First-principles data

compound	space group	functional	remark	excess enthalpy over a mechanical mixture of Pmm2 SnPb₃STe₃ and Pmm2 SnPb₃SSe₃ [meV atom⁻¹]
SnPb₃STeSe₂	Pmm2, No. 25	HISS	doubtful: it includes the strain energy of another functional's geometry	7.778